Computed values

## TiCu3S4 in #215
HSE06 results
remark: doubtful: the average over energy may be far from the value at the Fermi level itself, and can even change the other way
density of states within about 0.2 eV of the Fermi level: 0.641 states/eV per atom

## BeZn3S2Se2 in #35
PET-OMat-S (machine-learned potential) results
lowest optical phonon at the zone centre (negative if imaginary): 78.27 cm⁻¹

## Ca2ZnPAs in #36
r2SCAN results
formation energy: -1.16 eV per atom

## Sr2CuZn in #160, at the lattice parameters of Ba2CuZn
rVV10 results
mean distance to the nearest neighbour: 2.974 Å
mean distance from the Sr site to its 6 nearest neighbours: 3.322 Å

## NiTa2S2O4 in Cm
r2SCAN results
volume: 14.4 Å³ per atom

## In4NAs3 in Amm2
r²SCAN+SOC results
density of states within about 0.2 eV of the Fermi level: 0.117 states/eV per atom

## CuMnAs in #129, (001)-plane biaxial strain: -1%
PBEsol results
remark: not the ground state; without LO-TO splitting
highest zone-center phonon frequency: 257 cm⁻¹

## BaCuSbSe3 in #11
vdW-DF3-opt1 results
theoretical band gap: 0.50 eV

## In4N2PAs in #160
r2SCAN results
volume: 20.9 Å³ per atom

## Ta3Rh5 in #65
PBEsol results
volume: 14.9 Å³ per atom

## NiPt5Cu4Ga2 in C2/m, at 4 GPa
PBEsol results
volume: 13.0 Å³ per atom

## CaCu2In in #51
PBEsol results
formation energy: -0.25 eV per atom

## Sr2CdBi2 in #36
r²SCAN+SOC results
formation energy: -0.87 eV per atom

## L12 Pt3In
PBEsol results
density of states within about 0.2 eV of the Fermi level: 0.755 states/eV per atom
mean Fermi velocity: 3.940 10⁵ m/s
Drude plasma energy (mean over directions): 4.954 eV
resistivity times mean free path, ρλ (mean over directions): 9.369 10⁻¹⁶ Ω m²

## InPS2Se2 in #1
PBEsol results
remark: doubtful
hole mass (harmonic mean over directions): 0.729 m_e

## Nb6MoSn in #200
PBEsol results
resistivity at 300 K: 50.9 μΩ cm

## B7As2Sb5 in #160
MACE-MPA-0+D3(BJ) (machine-learned potential) results
shear modulus (Hill average): 52.86 GPa
Young's modulus (Hill average): 139.9 GPa
elastic constant C11: 203.1 GPa
elastic constant C12: 89.93 GPa
elastic constant C13: 91.77 GPa
elastic constant C33: 239.0 GPa

## Li2TiF6 in #162
r²SCAN-L results
remark: doubtful
hole mass (harmonic mean over directions): 2.151 m_e

## BaMgAu2 in #166
PBEsol results
bulk modulus: 48 GPa

## Li2HfCl6 in #148, under uniaxial strain of -3% in the [11-20] direction
r²SCAN+rVV10 results
theoretical smallest direct gap: 4.667 eV

## Al7PSb6 in I-4m2
SevenNet-0 (machine-learned potential) results
formation energy: -0.22 eV per atom

## ScIn2GaN4 in #12
PET-MAD-S 1.6 (machine-learned potential) results
volume: 11.5 Å³ per atom

## SbRh3 in #221, (001)-plane biaxial strain: -2.4%
OFR2 results
theoretical band gap: 0.00 eV

## AgCuGa2Te3S in #8, (001)-plane biaxial strain: -1.5%
r2SCAN results
longest distance from Cu to its first shell of neighbours: 2.275 Å
strain normal to the (001) plane: 1.787 %

## SmIr2Sn2 in #139
r2SCAN results
remark: without LO-TO splitting
highest zone-center phonon frequency: 229 cm⁻¹

## PtGeSe2Te2 in #2
LDA results
remark: doubtful: it includes the strain energy of another functional's geometry
formation energy: -0.19 eV per atom

## Sc3Co in P63/mmc
MVS results
density of states within about 0.2 eV of the Fermi level: 1.352 states/eV per atom

## ScAgCuIn in #216, (001)-plane biaxial strain: -1%
r2SCAN results
remark: without LO-TO splitting
highest zone-center phonon frequency: 217 cm⁻¹

## NaRa2O6Br in #225
PBEsol results
remark: without LO-TO splitting
highest zone-center phonon frequency: 627 cm⁻¹

## WMoRh2 in #65
PET-OMAD-S (machine-learned potential) results
lowest optical phonon at the zone centre (negative if imaginary): 76.35 cm⁻¹

## KBeSb in #187
AM05 results
formation energy: -0.17 eV per atom

## BaSbAs in #65, at 4.5 GPa
r²SCAN+rVV10 results
remark: doubtful
density of states within about 0.2 eV of the Fermi level: 0.274 states/eV per atom